DFT results

## near-interface Si dangling bond with three O back-bonds at SiO2/Si-strained Si0.75Ge0.25(110), 4.3 Å into the amorphous SiO2 from interface 2, total charge 0, reaction: Si• + HCl → Si-Cl + H
r²SCAN results
remark: one path at one site in one model; an end point may not be fully relaxed; a higher saddle may be missing; only H's modes are counted, with one too many at the saddle; not checked against measurements
zero-point energy correction to the forward activation energy, with hydrogen: 0.007 eV
ZPE correction to the forward barrier (D): 0.005 eV
zero-point contribution to the barrier of the back reaction with hydrogen: 0.180 eV
ZPVE correction to the reverse reaction barrier with D: 0.127 eV
reaction-energy shift from zero-point motion for ¹H: -0.172 eV
zero-point energy correction to the reaction energy, with deuterium: -0.122 eV

## threefold-coordinated As with a dangling bond (bonded to three Ga) near the HfO2/GaAs(110) interface, 1.3 Å into the GaAs from interface 1, the upper (110) face of GaAs against HfO2, total charge 0, reaction: As• + HF → As-F + H
r²SCAN results
remark: one path at one site in one model; the released atom ends up bonded, not free; an end point may not be fully relaxed; may include a change elsewhere in the stack; more than one step, with one saddle converged; the path dips below its start; the path dips below its end; only H's modes are counted, with one too many at the saddle; not checked against measurements
zero-point energy correction to the forward activation energy, with hydrogen: -0.100 eV
ZPE correction to the forward barrier (D): -0.071 eV
zero-point contribution to the barrier of the back reaction with hydrogen: -0.061 eV
ZPVE correction to the reverse reaction barrier with D: -0.043 eV
reaction-energy shift from zero-point motion for ¹H: -0.039 eV
zero-point energy correction to the reaction energy, with deuterium: -0.028 eV

## O vacancy near the interface of HfO2/SiO2 on Si(110), 0.4 Å into the amorphous SiO2 from interface 3, the second interface of SiO2 with HfO2, total charge 0, reaction: Si-Si + H2 → Si-H + H-Si
r²SCAN results
remark: one path at one site in one model; the reactants have a lower arrangement; only H's modes are counted; not checked against measurements
zero-point energy correction to the forward activation energy, with hydrogen: -0.051 eV
ZPE correction to the forward barrier (D): -0.036 eV
zero-point contribution to the barrier of the back reaction with hydrogen: -0.152 eV
ZPVE correction to the reverse reaction barrier with D: -0.108 eV
reaction-energy shift from zero-point motion for ¹H: 0.101 eV
zero-point energy correction to the reaction energy, with deuterium: 0.072 eV

## Ge dangling bond back-bonded to two Ge and one O near the HfO2/Ge(001) interface, 0.4 Å into the Ge from interface 2, the lower (001) face of Ge against HfO2, total charge 0, reaction: Ge-H + H2O → Ge-OH + H2
r²SCAN results
remark: one path at one site in one model; an end point may not be fully relaxed; may include a change elsewhere in the stack; more than one step, with one saddle converged; the path dips below its start; only H's modes are counted; not checked against measurements
zero-point energy correction to the forward activation energy, with hydrogen: -0.158 eV
ZPE correction to the forward barrier (D): -0.112 eV
zero-point contribution to the barrier of the back reaction with hydrogen: -0.030 eV
ZPVE correction to the reverse reaction barrier with D: -0.022 eV
reaction-energy shift from zero-point motion for ¹H: -0.127 eV
zero-point energy correction to the reaction energy, with deuterium: -0.090 eV

## oxygen vacancy near the interface between Al2O3 and As-terminated GaAs(001), 2.5 Å into the amorphous Al2O3 from interface 1, the upper As-terminated (001) face of GaAs against Al2O3, total charge +1, reaction: H in the O vacancy → the vacancy + H on a nearby anion
r²SCAN results
remark: one path at one site in one model; the products have a lower arrangement; only H's modes are counted; not checked against measurements
zero-point energy correction to the forward activation energy, with hydrogen: -0.054 eV
ZPE correction to the forward barrier (D): -0.038 eV
zero-point contribution to the barrier of the back reaction with hydrogen: -0.134 eV
ZPVE correction to the reverse reaction barrier with D: -0.095 eV
reaction-energy shift from zero-point motion for ¹H: 0.080 eV
zero-point energy correction to the reaction energy, with deuterium: 0.056 eV

## O-vacancy defect near the interface between SiO2 and Si(110), 0.1 Å into the Si from interface 1, total charge 0, reaction: Si-Si + H2 → Si-H + H-Si
r²SCAN results
remark: one path at one site in one model; only H's modes are counted; not checked against measurements
zero-point energy correction to the forward activation energy, with hydrogen: 0.032 eV
ZPE correction to the forward barrier (D): 0.022 eV
zero-point contribution to the barrier of the back reaction with hydrogen: -0.070 eV
ZPVE correction to the reverse reaction barrier with D: -0.050 eV
reaction-energy shift from zero-point motion for ¹H: 0.102 eV
zero-point energy correction to the reaction energy, with deuterium: 0.072 eV

## near-interface O dangling bond back-bonded to two Hf for amorphous HfO2 on monolayer MoS2, 1.4 Å into the amorphous HfO2 from interface 2, total charge +1, reaction: O-H + H on an anion → bare O + H2
r2SCAN+rVV10 results
remark: one path at one site in one model; only H's modes are counted; not checked against measurements
zero-point energy correction to the forward activation energy, with hydrogen: -0.236 eV
ZPE correction to the forward barrier (D): -0.167 eV
zero-point contribution to the barrier of the back reaction with hydrogen: -0.050 eV
ZPVE correction to the reverse reaction barrier with D: -0.035 eV
reaction-energy shift from zero-point motion for ¹H: -0.186 eV
zero-point energy correction to the reaction energy, with deuterium: -0.132 eV

## O vacancy near the interface of amorphous SiO2 on rutile SnO2(101), 1.9 Å into the rutile SnO2 from interface 1, total charge 0, reaction: the O vacancy + H2 → 2 H on its cations
r²SCAN results
remark: one path at one site in one model; the H2 is bound to the site; only H's modes are counted, with one too many at the saddle; not checked against measurements
zero-point energy correction to the forward activation energy, with hydrogen: -0.060 eV
ZPE correction to the forward barrier (D): -0.043 eV
zero-point contribution to the barrier of the back reaction with hydrogen: -0.008 eV
ZPVE correction to the reverse reaction barrier with D: -0.005 eV
reaction-energy shift from zero-point motion for ¹H: -0.053 eV
zero-point energy correction to the reaction energy, with deuterium: -0.037 eV

## an N dangling bond (backed by three Si) near the interface of Si3N4 on Si(111), 5.2 Å into the amorphous Si3N4 from interface 1, total charge 0, reaction: N-H + H′2 → N-H′ + HH′
r²SCAN results
remark: one path at one site in one model; only H's modes are counted; not checked against measurements
zero-point energy correction to the forward activation energy, with hydrogen: -0.114 eV
ZPE correction to the forward barrier (D): -0.081 eV
zero-point contribution to the barrier of the back reaction with hydrogen: -0.114 eV
ZPVE correction to the reverse reaction barrier with D: -0.081 eV
reaction-energy shift from zero-point motion for ¹H: 0.000 eV
zero-point energy correction to the reaction energy, with deuterium: 0.000 eV

## unsaturated Si bond on an Si atom bonded to one Ge, one O and one Si near the interface of HfO2/SiO2 on Si0.5Ge0.5(001) with the in-plane lattice constant of Si, 0.7 Å into the Si0.5Ge0.5 from interface 1, the upper (001) face of Si0.5Ge0.5 against SiO2, total charge 0, reaction: Si-H → bare Si + H in a nearby bond
r²SCAN results
remark: one path at one site in one model; only H's modes are counted; the same calculation in HSE06 missed its lab check
zero-point energy correction to the forward activation energy, with hydrogen: -0.077 eV
ZPE correction to the forward barrier (D): -0.054 eV
zero-point contribution to the barrier of the back reaction with hydrogen: -0.056 eV
ZPVE correction to the reverse reaction barrier with D: -0.040 eV
reaction-energy shift from zero-point motion for ¹H: -0.021 eV
zero-point energy correction to the reaction energy, with deuterium: -0.015 eV

## an O vacancy near the interface of amorphous SiO2 on β-Ga2O3(-201), 1.7 Å into the β-Ga2O3 from interface 1, total charge +1, reaction: H in the O vacancy → the vacancy + H on a nearby anion
r²SCAN results
remark: one path at one site in one model; only H's modes are counted; not checked against measurements
zero-point energy correction to the forward activation energy, with hydrogen: -0.066 eV
ZPE correction to the forward barrier (D): -0.047 eV
zero-point contribution to the barrier of the back reaction with hydrogen: -0.163 eV
ZPVE correction to the reverse reaction barrier with D: -0.115 eV
reaction-energy shift from zero-point motion for ¹H: 0.097 eV
zero-point energy correction to the reaction energy, with deuterium: 0.069 eV

## a C dangling bond (backed by three Si) near the interface of SiO2 on the polar faces of 4H-SiC (model 2), 0.8 Å into the 4H-SiC from interface 2, the C face, (000-1), of 4H-SiC against SiO2, total charge 0, reaction: C• + H2 → C-H + H
r²SCAN results
remark: one path at one site in one model; only H's modes are counted; the same calculation in HSE06 missed its lab check
zero-point energy correction to the forward activation energy, with hydrogen: -0.111 eV
ZPE correction to the forward barrier (D): -0.079 eV
zero-point contribution to the barrier of the back reaction with hydrogen: -0.083 eV
ZPVE correction to the reverse reaction barrier with D: -0.058 eV
reaction-energy shift from zero-point motion for ¹H: -0.029 eV
zero-point energy correction to the reaction energy, with deuterium: -0.020 eV

## Ge-centred dangling bond with Si₂Ge back-bonds near the SiO2/Si0.5Ge0.5(001) interface with Si0.5Ge0.5 at its own relaxed lattice constant, 0.9 Å into the Si0.5Ge0.5 from interface 1, total charge 0, reaction: Ge-H + HF → Ge-F + H2
r²SCAN results
remark: one path at one site in one model; only H's modes are counted; not checked against measurements
zero-point energy correction to the forward activation energy, with hydrogen: -0.147 eV
ZPE correction to the forward barrier (D): -0.104 eV
zero-point contribution to the barrier of the back reaction with hydrogen: -0.070 eV
ZPVE correction to the reverse reaction barrier with D: -0.049 eV
reaction-energy shift from zero-point motion for ¹H: -0.078 eV
zero-point energy correction to the reaction energy, with deuterium: -0.055 eV

## oxygen vacancy near the a-SiO2/a-InGaZnO4 interface (model 2), 1.8 Å into the amorphous SiO2 from interface 1, total charge 0, reaction: among the atoms of Si-Si + H2S, a step that breaks In-O, In-O, In-O, Zn-O, O-H and Si-S and forms In-O, In-O, In-O, In-S, Zn-S, Zn-O and Si-H
r²SCAN results
remark: one path at one site in one model; a more direct path may be much lower; may include a change elsewhere in the stack; only one step of a longer route, starting from an intermediate; only H's modes are counted; not checked against measurements
zero-point energy correction to the forward activation energy, with hydrogen: -0.142 eV
ZPE correction to the forward barrier (D): -0.101 eV
zero-point contribution to the barrier of the back reaction with hydrogen: -0.094 eV
ZPVE correction to the reverse reaction barrier with D: -0.066 eV
reaction-energy shift from zero-point motion for ¹H: -0.049 eV
zero-point energy correction to the reaction energy, with deuterium: -0.035 eV